Simulation summary

Compound & Symmetry & Functional & Remark & Mass density [g cm⁻³] & experiment \\
\hline
Hf$_3$Si$_2$ & P4/mbm, No. 127 & DFT (PBEsol) & doubtful & 11.18 & density = 10.92 g/cm³ (U3Si2 type) \\